[rev-vdW-DF2] 3-atom niobium nucleus on the clean InP(110) surface, lowest-energy motif found, surface reactions not excluded (remark: the same calculation in r2SCAN+rVV10 missed its lab check; may include a change of the surface itself; an atom lies within the surface; it reacts with the surface, and a lower structure may well be missing): energy gain per atom on clustering of isolated adatoms (positive if clustering is favourable) = 0.39 eV